| crystal | system | theory | remark | segregation energy from a substitutional site in bulk NiAl (negative if bound) [eV] |
|---|---|---|---|---|
| Cu substituting for Ni at the Σ9 (221)[1-10] symmetric tilt grain boundary in CsCl-type NiAl | substituting for Ni 2.7 Å from the boundary plane, one solute atom per 0.74 nm² | DFT-r2SCAN | not checked against measurements | -0.11 |